First-principles data

Compound & Symmetry & Functional & Remark & Net magnetic moment [μB/atom] \\
\hline
Ag₂AuGe₂Si₃P₆ & No. 121 & r2SCAN & - & 0.0 \\
chalcopyrite lithium aluminum telluride & - & r²SCAN+rVV10 & - & 0.0 \\
La₂AcPo₃ & No. 71 & r2SCAN & - & 0.0 \\
Sr3Ca2YAlSn5O18 & P21/m & HSE06 & - & 0.0 \\
purple plague (AuAl₂) & No. 225 & r2SCAN & - & 0.0 \\
TaVSn₂Sb₂ & No. 22 & r2SCAN & - & 0.0 \\
AgGaSi2P4 & I-4 & r2SCAN & - & 0.0 \\
ZnGa₂SiSb₄ & No. 121 & r²SCAN+rVV10 & - & 0.0 \\
Gd2Mn2Ni5Cu3 & R3m & r2SCAN & - & 0.4 \\
LuRuSi₃ & No. 107 & r2SCAN & - & 0.0 \\
Li16Cu32GaGe3Si12 & I4mm & r2SCAN & - & 0.0 \\
K₆PdH₂ & No. 164 & r²SCAN+rVV10 & the magnetic order is undecided & 0.1 \\
Rb₂KBa₂W₂O₈(AsO₄) & No. 2 & r2SCAN & - & 0.0 \\
Ti₇O₈N₃ & No. 12 & r2SCAN & - & 0.0 \\
TaNb₂Sn & No. 40 & r2SCAN & - & 0.0 \\
La₂AgSi₃ & No. 187 & r2SCAN & - & 0.0 \\
NaCa₂SbO & No. 123 & r²SCAN+rVV10 & - & 0.0 \\
RuPtP₆ & No. 201 & r²SCAN+rVV10 & - & 0.0 \\
Hg₃MoO₆ & No. 148 & r²SCAN+U & - & 0.0 \\
Pd₅Cd₅Sb & No. 107 & r²SCAN+rVV10 & - & 0.0 \\
AcAs & No. 225 & HSE06 & - & 0.0 \\
Ba₂GaBi₂P₂ & No. 66 & r²SCAN+rVV10 & - & 0.0 \\
ZnGaAsS & No. 160 & HSE06 & - & 0.0 \\
ZnBeTeSe & No. 160 & r²SCAN+rVV10 & - & 0.0 \\